Calculated properties

At the DFT-r2SCAN level, CaFeRhP2 (calcium iron rhodium phosphide) [I-4m2] shows an average DOS within approximately ±0.2 eV of the Fermi level of 0.371 states/eV per atom.